DFT-LDA gives CdI2-type MgBr2 [P-3m1] (+1% biaxial strain in the (0001) plane) a min. optical phonon freq. at Γ (imag. as negative) of 97.19 cm⁻¹.
GGA-PBEsol predicts that Li2TaNbO6 [R3] (at 8 GPa) has a min. optical phonon freq. at Γ (imag. as negative) of 157.3 cm⁻¹, a relative permittivity εr (electronic contribution, averaged over directions) of 5.452, a direction-averaged n(0) of 2.335 and a birefringence Δn (ne − no) of 0.011.
r2SCAN+D4 predicts that KNa₂AgO₂ [I4mm, No. 107] has a min. optical phonon freq. at Γ (imag. as negative) of 89.32 cm⁻¹.
DFT-LDA predicts that a 2D sheet of Bi₂Se₂Te (-0.8% biaxial strain in its plane) has a min. optical phonon freq. at Γ (imag. as negative) of 43.39 cm⁻¹.
MACE-MPA-0 (machine-learned potential) predicts that CrMnO₄ [P2₁/m, No. 11] has a min. optical phonon freq. at Γ (imag. as negative) of 52.05 cm⁻¹.
MACE-MPA-0 (machine-learned potential) gives Ta7WC6Si2 [Cm] a min. optical phonon freq. at Γ (imag. as negative) of 56.31 cm⁻¹.
GGA-PBE predicts that ordered AlP₀.₂₅As₀.₇₅ [I4̄2m, No. 121] has a min. optical phonon freq. at Γ (imag. as negative) of 104.6 cm⁻¹.
MACE-MPA-0 (machine-learned potential) gives HfMoN2 [P-6m2] (at 3 GPa) a min. optical phonon freq. at Γ (imag. as negative) of 142.0 cm⁻¹.
PET-OMat-S (machine-learned potential) gives Ti2Ga [P63/mmc] a min. optical phonon freq. at Γ (imag. as negative) of 96.91 cm⁻¹.
PET-OMat-S (machine-learned potential) gives GeSb2S2Te2 [Imm2] a min. optical phonon freq. at Γ (imag. as negative) of -138.8 cm⁻¹.
SevenNet-l3i5 (machine-learned potential) gives Ca₂TiSnO₆ [P4/mmm, No. 123] a min. optical phonon freq. at Γ (imag. as negative) of -170.5 cm⁻¹.
PET-MAD-S 1.6 (machine-learned potential) gives TaNbN2 [Pmm2] a min. optical phonon freq. at Γ (imag. as negative) of 189.1 cm⁻¹.